First-principles data

SnSiNi6Ge4 (P6/mmm, #191) was studied in r2SCAN, where its calculated band gap equals 0.00 eV.
In2Si2O7 (P2_1/m, #11) (uniaxial strain ∥ [100]: -0.75%) was studied in HSE06, where its calculated band gap equals 4.16 eV.
Within r2SCAN, Nb4O5 (P4_2/nmc, #137) (ε_biax = +2.4% in the (100) plane, all other strains zero) is found to have a calculated band gap of 0.00 eV.
Within MS2, BSiSbN4 (R3, #146) is found to have a calculated band gap of 2.88 eV.
CClAs (I4mm, #107) was studied in revTPSS, where its calculated band gap equals 3.22 eV.
Within HSE06, GaAlIn2Se4 (P1, #1) is found to have a calculated band gap of 0.70 eV.
Within HSE03, Ti2PbBaO6 (Amm2, #38) is found to have a calculated band gap of 3.33 eV.
Ga4InHgS8 (P-42m, #111) (cell parameters taken from HgInGa4Se8) was studied in PBEsol, where its calculated band gap equals 0.00 eV.